Rb2ZnHgF6 (space group Fm-3m) was studied in HSE06, where its formation energy per atom equals -2.38 eV atom⁻¹.
MoWNbTa (space group P-43m, #215) was studied in PET-OMat-S (machine-learned potential), where its formation energy per atom equals -0.10 eV atom⁻¹.